According to r²SCAN+rVV10, monoclinic InHgCuTe<sub>3</sub> (Cm) (at T = 300 K) has a lattice thermal conductivity of 1.8 W/m·K, an isotopically pure lattice thermal conductivity of 1.8 W/m·K, a lattice thermal conductivity including grain-boundary scattering (100 nm grains) of 0.99 W/m·K, a thermal diffusivity due to phonons of 1.4 mm²/s, an isochoric volumetric heat capacity of 1.29 MJ/(m³ K) and a heat-capacity-weighted anharmonic phonon linewidth as a percentage of frequency of 3.6.

According to r²SCAN, monoclinic WYN<sub>3</sub> (P2<sub>1</sub>/m) (at T = 600 K) has a lattice thermal conductivity of 4.5 W/m·K, an isotopically pure lattice thermal conductivity of 4.5 W/m·K, a lattice thermal conductivity including grain-boundary scattering (100 nm grains) of 3.5 W/m·K, a thermal diffusivity due to phonons of 1.9 mm²/s, an isochoric volumetric heat capacity of 2.41 MJ/(m³ K) and a heat-capacity-weighted anharmonic phonon linewidth as a percentage of frequency of 4.3.

At the r²SCAN level, hexagonal Sn<sub>3</sub>Ti<sub>5</sub> (P6<sub>3</sub>/mcm) (at T = 300 K) (remark: metallic, and in good metals electrons carry most of the heat; the lattice part leaves out scattering by electrons, so may be too high) shows a lattice thermal conductivity of 5.9 W/m·K, an isotopically pure lattice thermal conductivity of 6.2 W/m·K, a lattice thermal conductivity including grain-boundary scattering (100 nm grains) of 4.3 W/m·K, a thermal diffusivity due to phonons of 2.9 mm²/s, an isochoric volumetric heat capacity of 2.03 MJ/(m³ K) and a heat-capacity-weighted anharmonic phonon linewidth as a percentage of frequency of 0.76.

According to r²SCAN, orthorhombic indium(III) phosphate (Pnma) (at T = 300 K) has a lattice thermal conductivity of 4.2 W/m·K, an isotopically pure lattice thermal conductivity of 4.2 W/m·K, a lattice thermal conductivity including grain-boundary scattering (100 nm grains) of 2.9 W/m·K, a thermal diffusivity due to phonons of 1.9 mm²/s, an isochoric volumetric heat capacity of 2.21 MJ/(m³ K) and a heat-capacity-weighted anharmonic phonon linewidth as a percentage of frequency of 2.6.

At the r²SCAN level, tetragonal lanthanum oxytelluride (I4/mmm) (at T = 600 K) shows a κ<sub>L</sub>,a of 4.4 W/m·K, a lattice thermal conductivity κ<sub>l</sub> in the b direction of 4.4 W/m·K and a κ<sub>L</sub>,c of 1.8 W/m·K.

According to r²SCAN, rhombohedral Ba<sub>3</sub>AlB<sub>3</sub>O<sub>9</sub> (R-3) (at T = 600 K) has a κ<sub>L</sub>,a of 1.6 W/m·K, a lattice thermal conductivity κ<sub>l</sub> in the b direction of 1.6 W/m·K and a κ<sub>L</sub>,c of 2.2 W/m·K.

According to r²SCAN, monoclinic zirconium(IV) sulfide (P2<sub>1</sub>/m) (at T = 600 K) has a κ<sub>L</sub>,a of 3.1 W/m·K, a lattice thermal conductivity κ<sub>l</sub> in the b direction of 5.1 W/m·K and a κ<sub>L</sub>,c of 5.4 W/m·K.

According to r²SCAN, Mg2B2O5 (P-1) (at 300 K) has a lattice thermal conductivity of 11 W/m·K, an isotopically pure lattice thermal conductivity of 11 W/m·K, a lattice thermal conductivity including grain-boundary scattering (100 nm grains) of 7.6 W/m·K, a thermal diffusivity due to phonons of 4.2 mm²/s, an isochoric volumetric heat capacity of 2.64 MJ/(m³ K) and a heat-capacity-weighted anharmonic phonon linewidth as a percentage of frequency of 1.3.